First-principles data

Task: estimate the PBEsol result for the band of the scissor of NH2 bonded to Si (3 modes per cell) at the reacting site before the step N-H* + HfCp(NMe2)3 → N-Hf(C5H5)(NMe2)2* + HNMe2 on β-Si3N4(0001) with 6.0 NH2/nm² and 6.0 NH/nm² (1.5 nm² cell) (remark: not checked against measurements; rough, from few k-points).
Answer: sum of the two in-plane components of the infrared intensity per cell 33 km/mol

Task: estimate the DD-PBE0 on r²SCAN+rVV10 geometries result for perovskite SrTiO3 with 1 Ga for Ti and 1 Ta for Ti in 4 formula units (lowest arrangement found, stress-free, space group P4) (remark: not checked against measurements).
Answer: calculated energy gap 3.57 eV

Task: estimate the ωB97M-V//ωB97X-D3(BJ) result for the gas-phase dissociation Te(NMe2)(OH)⁺ → Te(NMe2) + OH⁺ (remark: not checked against measurements).
Answer: ΔE_diss(0 K) 8.14 eV

Q: What does scalar-relativistic CCSD(T) give for a system of two uncharged Ar atoms in free space (lowest electronic state found, head-on collision, by centre-of-mass energy) (remark: the same calculation in r2SCAN missed its lab check on noble gases' repulsion below 80 eV; less sure, as one determinant describes the pair poorly)?
A: The minimum internuclear distance at a collision energy of 100 eV is 0.988 Å and the minimum internuclear distance at a collision energy of 3000 eV is 0.2936 Å.

Task: estimate the ωB97X-D3(BJ) result for the transition state for gas-phase ligand exchange between Pt(CH3)2(CO)2 and BH3 to give PtH(CH3)(CO)2 and BH2CH3 (singlet path).
Answer: d(B–C) of the forming bond 2.15 Å and Mayer bond order of the forming B-C bond 0.36

Q: What does PBEsol ΔSCF on r²SCAN+rVV10 geometries give for a surface Co atom (bonded to 9 Co, and to Cl of the adsorbate; 0.1 Å above the adsorbate-free surface's top heavy atom; one of 3 alike) beside reacted SiHCl3 (split into Cl2Si (on Co), H (on Co) and Cl (on Co)) on adsorbate-free Co (0001) facet (coverage 1.19 per nm²) (remark: its lab check passed, but had no case like this; other products may be lower; about the mean of a spin-split line)?
A: The cobalt 2p3/2 core-electron binding energy shift (ΔCEBE) from the same level in the substrate is -0.22 eV.

Q: What does r2SCAN give for an In atom (with a share of the trapped electrons; neighbours O at 2.27, 2.41 and 2.46 Å; nearest metal Ga at 3.30 Å; 2.51 Å from the defect) at interstitial H (charge -1; as a hydroxyl; nearest metals Zn at 2.5 Å, In at 2.5 Å, In at 2.6 Å, Zn at 2.6 Å and In at 3.6 Å) in amorphous InGaZnO4 of low density (5.24 g/cm³) (remark: such values missed their lab check, which had only other elements; a learned potential made the glass; metals trap two of the electrons, and in HSE06 such forms are almost never as stable as charge +1; includes a lasting rearrangement of the glass; the sign means little, as η is near 1)?
A: The C_Q (e²qQ/h) of ¹¹⁵In is 210 MHz and the electric field gradient asymmetry parameter is 0.88.

Task: estimate the r²SCAN+rVV10 result for antipolar Pbca-Hf0.5Zr0.5O2 with 6.25% of the host cations replaced by yttrium and 1.56% of the oxygen sites left vacant to compensate (clamped to the polar phase's (111) plane at +3% biaxial strain, in its own lowest orientation, one quasi-random Hf15Zr15Y2O63 cell) (remark: not checked against measurements).
Answer: calculated energy gap (counting any defect levels) 4.28 eV

Task: estimate the r²SCAN+rVV10 result for a freestanding HfO2 thin film with (111) surfaces and 5 cation layers derived from the cubic P-43m structure (at +1.5% biaxial strain, bare, held to its symmetry) (remark: not checked against measurements; keeps its phase only while its symmetry is held).
Answer: tensile (+) or compressive (−) surface stress along the cell's 7.27 Å axis 5.78 N/m, τ_⊥ (surface stress normal to the 7.27 Å cell edge, tension positive) 5.77 N/m and magnitude of the shear component of the surface stress along the 7.27 Å axis 0.01 N/m

Q: What does LAK give for Mg3Pd (P63/mmc) (r2SCAN structure)?
A: The ballistic conductance per unit area across the (0001) plane is 0.812 ×10¹⁵ S/m², the ballistic conductance per unit area across the (10-10) plane is 0.752 ×10¹⁵ S/m², the ballistic conductance per unit area across the (11-20) plane is 0.731 ×10¹⁵ S/m² and the ballistic conductance per unit area across the (10-11) plane is 0.789 ×10¹⁵ S/m².

Task: estimate the r²SCAN-D4//ωB97X-D3(BJ) result for the gas-phase ion-pair formation e⁻ + Zn(GeH3)Cl → ZnCl⁻ + GeH3⁺ + e⁻ (remark: not checked against measurements).
Answer: minimum energy thermochemically required for the reaction at 0 K 8.99 eV

Q: What does HSE06 give for the Va_{Ga}–Va_{P} pair in zinc-blende GaP (charge +2, spin 1, about Cs symmetry, nucleus: Ga with 4 P at 2.35 to 2.37 Å, 2.35 Å from the atom with the most spin) (remark: the isotropic part lacks core polarization)?
A: The smallest-magnitude principal value of the ⁶⁹Ga hyperfine tensor is -23.7 MHz, the intermediate-magnitude principal value of the ⁶⁹Ga hyperfine tensor is -26.0 MHz and the ⁶⁹Ga A-tensor eigenvalue of largest magnitude is -27.6 MHz.

Task: estimate the DD-PBE0 on HSE06 geometries result for the B_{Si}–H_{i} pair in α-quartz SiO2 (#154) (charge +1, spin 1/2, about C1 symmetry, nucleus: Si with 4 O at 1.60 to 1.65 Å, 3.39 Å from the atom with the most spin) (remark: HSE06, which gave the structure, may spread the hole too far; the isotropic part lacks core polarization).
Answer: ²⁹Si isotropic hyperfine coupling constant 9.69 MHz and anisotropic ²⁹Si hyperfine constant b (A∥ = a + 2b) -0.34 MHz

Q: What does PBEsol + defect scattering theory give for the point defect Mn_{Ni} in orthorhombic NiSi (#62) (remark: not checked against measurements; the functionals differ widely)?
A: The average residual resistivity per at.% over crystal directions, dilute limit is 16.3 μΩ cm per at.%.

Task: estimate the r²SCAN on HSE06 geometries result for the point defect N_{O} in monoclinic HfZrO4 (#7) (polar orthorhombic phase, Hf and Zr in alternate (001) planes, charge 0, spin 1/2, on the O site with 2 Hf and 1 Zr at a mean 2.11 Å, about C1 symmetry, nucleus: O with 2 Zr at 2.13 to 2.26 Å and 2 Hf at 2.14 to 2.24 Å, 2.78 Å from the atom with the most spin) (remark: this charge is never the stable one).
Answer: quadrupolar coupling constant χ of oxygen-17 -1.61 MHz and spin-up minus spin-down electron count in the atom's Voronoi cell 0.028 electrons

Q: What does scalar-relativistic r²SCAN give for the isolated neutral Sc–Cr diatomic system (lowest electronic state found, spin-unrestricted)?
A: The net number of unpaired electrons at 1.1 Å is 1, the net number of unpaired electrons at 1.2 Å is 1, the net number of unpaired electrons at 1.3 Å is 1, the net number of unpaired electrons at 1.4 Å is 3, the net number of unpaired electrons at 1.5 Å is 3 and the net number of unpaired electrons at 1.6 Å is 3.

Task: estimate the transition-state theory on RPBE//r²SCAN+rVV10 result for the reaction Si3H8(g) + H* → Si2H5* + SiH4(g) (exchange with a surface group; the molecule's Si atom gives one of its own H atoms to the leaving group, and takes the surface's) at a surface Si atom on H-terminated Si(001)-(2×1) (2.36 nm² cell) (remark: not checked against measurements).
Answer: log10 of the number of barrier crossings per second per free site from the gas at 1 Torr, 400 °C -15.4, log10 of the number of barrier crossings per second per free site from the gas at 1 Torr, 600 °C -11.5, log10 of the number of barrier crossings per second per free site from the gas at 1 Torr, 800 °C -9.1 and log10 of the number of barrier crossings per second per free site from the gas at 1 Torr, 1000 °C -7.4

Task: estimate the rev-vdW-DF2 result for Mo(C6H6)(NH3) on Mo/N-terminated β-Mo2N(001) (remark: close to its periodic image, so may depend on the cell's size; some starts fell apart, so it may be short-lived).
Answer: minimum Mo(ads)-Mo(surf) bond distance 2.33 Å, minimum bond length from adsorbed-species carbon to surface molybdenum 2.23 Å, maximum C-C bond length within the adsorbate 1.50 Å, Mo–C bond length in the adsorbate 2.27 Å, Mo–H bond length in the adsorbate 2.12 Å and Mo–N bond length in the adsorbate 2.24 Å

Task: estimate the transition-state theory on r²SCAN+rVV10 result for bis(ethylcyclopentadienyl)ruthenium adsorbed on OH-terminated wz-CoO(0001), 5.7 bridge-bonded OH per nm², a model for cobalt's native oxide (1.40 nm² cell) (remark: not checked against measurements).
Answer: Arrhenius E_a for molecular desorption at 250 °C 0.95 eV, log₁₀ of the Arrhenius prefactor for desorption of the intact molecule, in s⁻¹, at 250 °C 17.5, log10 of the rate coefficient for molecular desorption in s⁻¹ at 150 °C 6.2, log10 of the rate coefficient for molecular desorption in s⁻¹ at 250 °C 8.4, log10 of the rate coefficient for molecular desorption in s⁻¹ at 350 °C 9.8 and log10 of the rate coefficient for molecular desorption in s⁻¹ at 450 °C 10.8

Task: estimate the PBEsol result for the Si vacancy on the Si-terminated C40-TaSi2(10-12) surface (ideal cut, lowest-energy termination) (remark: not checked against measurements; uses lower magnetic states in which it wasn't relaxed; this ideal face wouldn't be stable in equilibrium).
Answer: effective formation energy E_f,eff at T = 300 °C, referenced to the stoichiometric bulk 0.85 eV

Task: estimate the RPBE result for a Si dangling bond (backed by two Si and one Ge, a model of the Pb1 centre) near the interface of SiO2 on strained Si0.75Ge0.25(001), lattice-matched in-plane to Si (1.0 Å into the Si0.75Ge0.25 from interface 1, total charge 0, reaction: Si-H + HF → Si-F + H2) (remark: one path at one site in one model; the reactants have a lower arrangement; not checked against measurements).
Answer: E_a,fwd 1.40 eV

Q: What does rev-vdW-DF2 give for WO2Br_ads on tungsten (110) (remark: this method missed its lab check)?
A: The ΔE_ads (negative for stable adsorption) is -5.37 eV and the formation energy ΔE_f with respect to solid tungsten and gaseous HBr, H2O and H2 is -3.64 eV.

Task: estimate the rev-vdW-DF2 result for the reaction RuCl* → Ru* + Cl* on Ru/Si-terminated CsCl-type RuSi(110) (remark: this method puts whole depositions too far uphill).
Answer: ΔE of reaction with adsorbates at infinite separation 0.81 eV

Q: What does ωB97X-D3(BJ) give for gaseous Fe(CO)3⁻ (doublet, anion of: tricarbonyliron) (remark: a ground state's spin is unsure)?
A: The center-to-ligand Fe-C separation is 1.780 Å and the ∠C–Fe–C is 120 degrees.

Q: What does RPBE//rev-vdW-DF2 give for Al(Me-amd)Cl adsorbed on Al/Sc-terminated Al3Sc(111) (Me-amd: N,N'-dimethylacetamidinate) (remark: the same calculation in rev-vdW-DF2 missed its lab check)?
A: The formation energy relative to Al(s), CH4(g), NH3(g), HCl(g) and H2(g) is 2.88 eV.

Task: estimate the HSE06 (relaxed in HSE06) result for N-doped amorphous In-Zn-O (one N_O, In:Zn = 5:1) (at an O site originally bonded to Zn at 1.86 Å, Zn at 1.98 Å, In at 2.04 Å) (remark: a learned potential made the glass; not checked against measurements, and a related check on crystals missed; one site in one model).
Answer: ΔE for filling V_O with ½N2 (q = 0 → -1, E_F = E_CBM, negative if favorable) 2.70 eV and ΔE for filling V_O with ½N2 (q = +2 → -1, E_F = E_CBM, negative if favorable) 2.02 eV

Task: estimate the r2SCAN result for an O atom (bonded to 1 In and 3 Zn; 2.33 Å from the defect) at interstitial H (charge -1; as H on metal; nearest metals Zn at 1.6 Å, Zn at 1.7 Å, Zn at 2.7 Å, Zn at 2.8 Å and In at 2.8 Å) in a-In-Zn-O (cation ratio In:Zn = 1:5) (remark: such values missed their lab check; a learned potential made the glass; usually not the lowest form at this charge).
Answer: ¹⁷O C_Q -2.67 MHz and electric field gradient asymmetry parameter 0.59

Task: estimate the r²SCAN+rVV10 with HSE06 band edges result for the point defect Cu_{In} in cubic In3AlAs4 (#215) (an ordered alloy, in the growth that favours it most, with chemical potentials relative to the elements of 0 eV for Cu and -0.72 eV for In) (remark: the defect may not keep this charge in a larger cell; not checked against measurements).
Answer: formation energy at the VBM for charge state +2 2.58 eV and formation energy at the VBM for charge state +1 2.05 eV

Q: What does LAK ΔSCF on r²SCAN geometries give for an amorphous multicomponent oxide with In, Ga and Zn cations in a mole ratio of 1:1:4 (defect-free, quenched sample 2) (remark: such values missed their lab check; a learned potential made the glass)?
A: The shift in mean XPS binding energy difference (O 1s − In 3d), referenced to crystalline In2O3 is 0.19 eV, the offset of the mean oxygen 1s minus gallium 2p binding-energy difference from the crystalline beta-Ga2O3 value is -0.44 eV and the shift in mean XPS binding energy difference (O 1s − Zn 2p), referenced to crystalline ZnO is -0.29 eV.

Task: estimate the LDA result for antipolar ZrO2 (orthorhombic, Pbca, No. 61) with cation-site occupancies of 12.5% La and 6.25% Si and a compensating O-site vacancy fraction of 3.12% (stress-free, one quasi-random Zr26La4Si2O62 cell) (remark: not checked against measurements; the polar phase is strongly distorted).
Answer: E − E_Pca2_1 -12.5 meV per formula unit

Task: estimate the RPBE at r²SCAN's lattice result for the Fe_{Ga}–H_{i} pair in wurtzite GaN (#186) (charge 0, Cs symmetry, local vibrational mode: the 3rd highest of 4, a bend or wag of H across its bond to N).
Answer: harmonic wavenumber 856 cm-1

Task: estimate the optB88-vdW//rev-vdW-DF2 result for breakdown of Ir(C2H4)(CO)3 already adsorbed on iridium (111) into Ir(CO)3* and C2H4* (remark: this method puts whole depositions too far uphill; a ligand is bound by another atom than usual).
Answer: ΔE of reaction with adsorbates at infinite separation -0.07 eV